Computed values

| Compound | System | Theory | Remark | Result |
|---|---|---|---|---|
| hydroxylated α-Al2O3(0001), with 15.3 bridging OH per nm² | reaction O-H* + AlMe2Cl → O-AlMeCl* + CH4 (first ligand exchange), 1.37 nm² cell | rev-vdW-DF2//r2SCAN+rVV10 | not checked against measurements | binding energy before reaction (negative if bound) -1.79 eV; reaction energy from separated reactants to separated products -2.42 eV; reaction energy at the most stable site found, from separated reactants to separated products -2.84 eV; reaction energy excluding product desorption (separated reactants to adsorbed products) -2.61 eV; desorption energy of the gaseous product 0.19 eV |
| fluorinated β-Ga₂O₃(010) with 11.6 F/nm² | top Ga atom (originally bonded to 3 F and 2 O) carrying 2 C2H5 (the surface has 2 F fewer), 1.37 nm² cell | r2SCAN+rVV10 | a state may be metastable; the surface is metastable, as it has a lower form | Ga Bader charge 1.47 e; total net charge on the ligands (Bader) -0.59 e; displacement of the Ga atom toward the vacuum 2.23 Å; length of the shortest bond between Ga and a surface atom 2.04 Å; remaining surface coordination of the Ga atom, ligands excluded 2 |
| I⁺ fragment ion production via e⁻ + PH₂I → PH₂ + I⁺ + 2e⁻ in the gas phase | - | CCSD(T)//ωB97X-D3(BJ) | not checked against measurements | Eth (thermochemical, 0 K) 12.31 eV |
| amorphous In-Zn oxide (In:Zn = 1:5) | Zn atom (bonded to 3 O; to 4 O without the defect; 2.40 Å from the defect) at interstitial H (charge -1; as a hydroxyl; nearest metals Zn at 2.4 Å, Zn at 2.5 Å, Zn at 2.5 Å, Zn at 2.6 Å and Zn at 2.7 Å) | HSE06 on r2SCAN geometries | such values missed their lab check; a learned potential made the glass; metals trap two of the electrons, and in HSE06 such forms are almost never as stable as charge +1; includes a lasting rearrangement of the glass | C_Q (e²qQ/h) of ⁶⁷Zn 9.9 MHz |
| intermediate in the aqueous cleavage of the Zn-O bond of Zn(OH)(H2O)2-OZn(OH)(H2O)2 (a cluster model of an oxide of In, Ga, Zn or Sn, such as IGZO or ITO) by HCl | 3 further explicit waters, etchant at 1 mol/L, its parts already together, a path on which the metal first binds the new group; at this point: with the bond whole and a new group other than water on the metal | ωB97M-V/SMD//B3LYP-D4 | - | bond order (Wiberg) of the Zn–O linkage to the departing fragment 0.16; IAO charge on the central Zn atom 1.50 e; net atomic charge of the leaving O from IAO population analysis -1.17 e; Wiberg index of the Zn–Cl bond just formed 0.27 |
| amorphous ternary oxide containing gallium and zinc in a mole ratio of 1 to 2 | O atom (of a hydroxyl; neighbours Zn at 2.00 Å (which has 4 O), Zn at 2.06 Å (4 O), Zn at 2.08 Å (4 O); H at 0.970 Å; 0.97 Å from the defect) at interstitial H (charge -1; as a hydroxyl; nearest metals Zn at 2.4 Å, Ga at 2.5 Å, Zn at 2.5 Å, Zn at 2.5 Å and Ga at 3.0 Å) | r²SCAN | not checked against measurements; a learned potential made the glass; metals trap two of the electrons, and in HSE06 such forms are almost never as stable as charge +1; without the cell's charged background, about 0.2 eV higher per unit of positive charge; with the core hole its sign may differ | initial-state O 1s core-level shift (CLS) from the mean O binding energy in the defect-free film 0.92 eV; ΔEB(O 1s, initial state) with respect to the same site in the defect-free cell 0.76 eV |
| gas-phase reaction SnH3(OiPr) → SnH3 + OiPr | - | a collision-limit estimate on ωB97M-V//PBE0-D3(BJ) | not checked against measurements | log10 of the upper limit to the high-pressure-limit rate constant (s⁻¹) at 200 °C -17.5; log10 of the upper limit to the high-pressure-limit rate constant (s⁻¹) at 300 °C -11.2; log10 of the upper limit to the high-pressure-limit rate constant (s⁻¹) at 400 °C -6.8 |
| gas-phase dissociative ionization e⁻ + Zr(MeCp)Me → ZrMe + MeCp⁺ + 2 e⁻ | - | ωB97M-V//ωB97X-D3(BJ) | not checked against measurements; a ground state's spin is unsure | Eth (thermochemical, 0 K) 12.43 eV |
| methylated amorphous SiO2 (a model of SiOCH), with 2.8 Si-CH3 and 1.4 OH per nm² | reaction O-H* + Ta(NtBu)(NMe2)3 → O-Ta(NHtBu)(NMe2)3* (Ta(NtBu)(NMe2)3 = (tert-butylimido)tris(dimethylamido)tantalum) at a full inhibitor layer of (dimethylamino)trimethylsilane (bound by SiMe3(NMe2) + H* → SiC3H9* + C2H7N; 0.7 per nm²), 1.45 nm² cell, gas at 10 Pa | transition-state theory on HSE06-D3(BJ)//r2SCAN+rVV10 | not checked against measurements; one patch of a glass that a learned potential made; the slab may have a lower form; with estimated vibrations | log10(k/s⁻¹) from the adsorbed state at 250 °C 2.6 |
| a-InGaZnO₄ | O atom (bonded to 1 In and 2 Ga; 3.10 Å from the defect) at an O vacancy holding two H (charge +2; as one H on metal and a hydroxyl; the missing O was bonded to 1 In, 1 Ga and 1 Zn; nearest metals Zn at 1.9 Å, Ga at 2.0 Å, In at 2.5 Å, Ga at 2.7 Å and Ga at 3.1 Å) | HSE06 on r2SCAN geometries | such values missed their lab check; a learned potential made the glass | NQCC C_Q for ¹⁷O 3.24 MHz |
| isolated neutral Ne–I diatomic system | lowest electronic state found, head-on collision, by centre-of-mass energy | scalar-relativistic LDA | not checked against measurements | classical turning point at 1000 eV 0.504 Å; classical turning point at 3000 eV 0.335 Å |
| interstitial H atom near the interface of Al₂O₃ with GaN(0001) | 0.8 Å into the GaN from interface 2, the N face, (000-1), of GaN against Al2O3, bonded to 1 N at charge +1, bonded to 3 Al at charge -1, Fermi level at the VBM of GaN, against H2 molecules | HSE | one site in one model; not checked against measurements | defect formation energy in charge state +1 -1.98 eV |